DFT results

DFT (PBEsol) run on GdTi2Ir2 [No. 139] finished: enthalpy of formation = -0.77 eV/atom
MS0 run on Po2Bi2S, two-dimensional crystal, parallel-stacked bilayer, Po on top of Po finished: conduction band minimum below the vacuum level = 4.37 eV